Crystal	Symmetry	Theory	Remark	E_form [eV atom⁻¹]
Bi1 Er2 S2	I4/mmm, no. 139	SevenNet-l3i5 (machine-learned potential)	doubtful: it relaxed to a cell whose proportions differ from the given one's by over 8%	-1.33